Formula & Symmetry & Case & Method & Density of states within about 0.4 eV of the Fermi level [states/eV per atom] \\
\hline
CsZn₄As₃ & P4/mmm & point defect Rb_Cs, 1/4 substitution & PBEsol & 0.083 \\
Zr$_2$Ru$_3$In & P4/mmm, #123 & neutral carbon in an interstitial position (C$_{\mathrm{i}}$), 24-atom cell & rev-vdW-DF2 & 0.402 \\